Computed values

* Cu2In3 (P-3m1): r2SCAN, from the Fermi surface ⟨ħω_p⟩ 7.59 eV
* CaC2 (I4/mmm): Boltzmann equation in r2SCAN average phonon broadening relative to mode frequency at 300 K from the BTE with the r2SCAN functional 54.88 %
* La3HgO2 (Immm): r2SCAN bulk modulus B 83 GPa
* Ga2Si2O7 (P-1): HSE06 static k value 8
* calcium gallate (P21): r2SCAN high-frequency dielectric constant ε∞ 3.27
* BeZnSi2P4 (I-4), (102) facet: r2SCAN surface energy γ 1.1 J m⁻²
* BaNd2S4 (I-42d): HSE06 (remark: 4f levels left out) calculated band gap 2.8 eV
* SrIr3B2 (P6/mmm): r2SCAN shear modulus of elasticity 138 GPa, Young's modulus 347 GPa